formula; symmetry; case; method; remark; result
Ir(111)-(2×2)-O (fcc hollow, 1/4 ML); -; band of the Ru-O stretch of O bonded to two Ir and Ru (one mode per cell) at the reacting site after the step RuCp2 → Ru(C5H5)* + C5H5*, supercell cross-section 1.0 nm²; GGA-PBEsol; "such values missed their lab check in r2SCAN+rVV10; the product may have lower forms"; wave number (harmonic) 501 1/cm
wurtzite GaN; -; defect pair of Ga-site B and Ga-site Fe, charge 0, C1 symmetry, local vibrational mode: the 3rd highest of 7; r²SCAN; may lie within the host's longitudinal optical band; "wave number within the harmonic approximation 754 1/cm; harmonic vibrational frequency with the defect's ¹¹B replaced by ¹⁰B 767 1/cm"
a-SiO2 terminated by OH at an areal density of 4.1 nm⁻²; -; band of the antisymmetric C-H stretch of CH3 bonded to O (2 modes per cell) at the reacting site after the step O-H* + SiMe3(OMe) → O-SiMe2(OMe)* + CH4, supercell cross-section 1.5 nm²; rev-vdW-DF2; "such values missed their lab check in r2SCAN+rVV10; one small patch, and a learned potential made the glass; the product may have lower forms"; intensity-weighted band center in the harmonic approximation 3016 1/cm
pristine Mo(110); -; "band of the antisymmetric Mo-C stretch of C bonded to three Mo and O (mixed with the skeletal bend at C bonded to three Mo and O; one mode per cell) at the reacting site after the step W(CO)6 → W(CO)5* + CO*, supercell cross-section 1.1 nm²"; GGA-PBEsol; "such values missed their lab check in r2SCAN+rVV10; the product may have lower forms"; wave number (harmonic) 311 1/cm
alpha-Al2O3; -; defect pair of Al-site C and Al-site La, charge +2, C1 symmetry, local vibrational mode: the 2nd highest of 3; RPBE at r2SCAN's lattice; its lab check passed, but had no case like this; wave number within the harmonic approximation 1379 1/cm
bare silicon (001) surface with a 2×1 reconstruction; -; "band of the Si-H stretch of SiH3 bonded to C (the higher in wavenumber of 2 such; one mode per cell) at the reacting site after the step SiH4(g) → SiH3* + H* (at the two atoms of one dimer (bare Si and bare C)), supercell cross-section 2.4 nm²"; GGA-PBEsol; "another conformer than in r2SCAN+rVV10; the product may have lower forms"; wave number (harmonic) 2137 1/cm
quartz-type GeO2; -; defect pair of O-site N and H in an interstitial position, charge 0, C1 symmetry, local vibrational mode: the 3rd highest of 3, a bend or wag of H across its bond to N, in a phonon gap; RPBE at r2SCAN's lattice; its lab check passed, but had no case like this; wave number within the harmonic approximation 698 1/cm
monoclinic ZrO2; P21/c; C on O's site next to N on O's site, charge +2, at a 3-fold site of O, C1 symmetry, local vibrational mode: the only one, mainly a stretch of N-C; PBEsol at r2SCAN's lattice; its lab check passed, but had no case like this; wave number within the harmonic approximation 1709 1/cm
cubic Y2O3; Ia-3; Zr on Y's site next to interstitial H, charge -1, C1 symmetry, local vibrational mode: the 2nd highest of 3; HSE06 at r2SCAN's lattice; -; wave number within the harmonic approximation 1112 1/cm
β-Si3N4(0001) with 6.0 NH2 and 6.0 NH per nm²; -; "band of the bend of NH bonded to two Si (the higher in wavenumber of 2 such; one mode per cell) at the reacting site before the step N-MoF5* + NH3 → N-MoF4(NH2)* + HF (earlier: MoF6 binds at N-H and loses F as HF; one surface proton had also moved), 1.5 nm² cell"; GGA-PBEsol; such values missed their lab check in r2SCAN+rVV10; wave number (harmonic) 1202 1/cm
bare amorphous InGaZnO4; -; band of the umbrella of CH3 bonded to Ga (one mode per cell) at the reacting site before the step AlMe2* → AlMe* + Me* (earlier: AlMe3 monomer dissociates at its bond to Me), 1.2 nm² cell; rev-vdW-DF2; "such values missed their lab check in r2SCAN+rVV10; one small patch, and a learned potential made the glass"; wave number (harmonic) 1190 1/cm
ordered Hf0.5Zr0.5O2; Pc; defect pair of Zr-site La and H in an interstitial position, polar orthorhombic phase, Hf and Zr in alternate (001) planes, charge -2, C1 symmetry, local vibrational mode: the 2nd highest of 3; PBEsol at r2SCAN's lattice; -; harmonic frequency calculated in the 96-atom host supercell with one k-point 1167 1/cm
zinc-blende InP; F-43m; defect pair of In-site Be and antisite P on the In sublattice, charge 0, Cs symmetry, local vibrational mode: the 7th highest of 13 found about its light atoms, mostly of atoms other than the defect's Be and P, in a phonon gap; r²SCAN; "its lab check passed, but had no case like this; further local modes may be missing"; wave number within the harmonic approximation 265 1/cm
diamond-cubic Ge; Fd-3m; defect pair of C at a substitutional site and In at a substitutional site, at the measured lattice, charge -1, C3v symmetry, local vibrational mode: the 2nd highest of 2, mainly a stretch of In-C; GGA-PBEsol; -; harmonic frequency calculated in the 64-atom host supercell with one k-point 500 1/cm
diamond (C); -; defect pair of Ge at a substitutional site and a C self-interstitial, charge -1, Cs symmetry, local vibrational mode: the 3rd highest of 5 found about its light atoms, mostly of atoms other than the defect's C; HSE06 at r2SCAN's lattice; the defect has a further local mode, which wasn't calculated; wave number within the harmonic approximation 1476 1/cm
(-111) facet of monoclinic HfO2 hydroxylated to 2.3 terminal and 2.3 bridging OH sites per nm²; -; "band of the Hf-O stretch of O bonded to Hf and Mo (mixed with the antisymmetric Hf-O stretch of O bonded to three Hf and Mo; the higher in wavenumber of 2 such; 2 modes per cell) at the reacting site after the step O-H* + O-MoO2Cl* → (O)2MoO2* + HCl (earlier: MoO2Cl2 binds at O-H and loses Cl as HCl), supercell cross-section 1.3 nm²"; GGA-PBEsol; "such values missed their lab check in r2SCAN+rVV10; other bonds also changed, which the equation doesn't show; the product may have lower forms; less sure, as it couples to atoms that were held"; intensity-weighted band center in the harmonic approximation 520 1/cm
hexagonal La2O3; -; defect pair of La-site Si and an O vacancy, charge +1, at a 4-fold site of O, C1 but nearly Cs symmetry, local vibrational mode: the 3rd highest of 3, mainly a stretch of O-Si; r²SCAN; its lab check passed, but had no case like this; "wave number within the harmonic approximation 645 1/cm; harmonic wavenumber for ²⁸Si → ³⁰Si isotopic substitution at the Si atom of the defect 637 1/cm; harmonic vibrational frequency with ¹⁸O substituted for ¹⁶O at an O site 1.73 Å from the defect Si atom 628 1/cm"
2H-WS2; P63/mmc; N on S's site next to Ta on W's site, 2H polytype, at the measured lattice, charge 0, Cs symmetry, local vibrational mode: the highest of 4; r²SCAN; -; "wave number within the harmonic approximation 633 1/cm; harmonic frequency ω with nitrogen-15 substituted for the defect's nitrogen-14 atom 613 1/cm"
rutile SnO2; P42/mnm; N on O's site next to Ta on Sn's site, charge 0, Cs symmetry, local vibrational mode: the only one; PBEsol at r2SCAN's lattice; its lab check passed, but had no case like this; wave number within the harmonic approximation 883 1/cm
wurtzite ZnO; P6_3mc; defect pair of O-site N and Zn-site Si, charge +1, Cs symmetry, local vibrational mode: the 5th highest of 10; r²SCAN; "its lab check passed, but had no case like this; may lie within the host's longitudinal optical band"; "wave number within the harmonic approximation 593 1/cm; harmonic wavenumber for ²⁸Si → ³⁰Si isotopic substitution at the Si atom of the defect 593 1/cm"
OH/H-terminated AlN(10-10) (one OH on each surface Al, one H on each surface N); -; band of the symmetric Si-C stretch of CH3 bonded to Si (one mode per cell) at the reacting site after the step O-H* + SiMe3(NMe2) → O-SiMe3* + HNMe2, supercell cross-section 0.9 nm²; rev-vdW-DF2; the product may have lower forms; wave number (harmonic) 629 1/cm
OH/H-terminated GaAs(110) (one OH on each surface Ga, one H on each surface As); -; "band of the O-H stretch of OH bonded to Ga (the higher in wavenumber of 2 such; one mode per cell) at the reacting site after the step O-H* + SiMe3(NMe2) → O-SiMe3* + HNMe2, supercell cross-section 1.4 nm²"; GGA-PBEsol; the product may have lower forms; wave number (harmonic) 3687 1/cm
bare Ru(0001); -; band of the antisymmetric C-H stretch of CH3 bonded to Pt (6 modes per cell) at the reacting site after the step Pt(MeCp)Me3 → C9H15Pt* + H* (Pt(MeCp)Me3 dissociates at a C-H bond of the ring's methyl), 1.0 nm² cell; rev-vdW-DF2; "such values missed their lab check in r2SCAN+rVV10; the product may have lower forms"; intensity-weighted band center in the harmonic approximation 3039 1/cm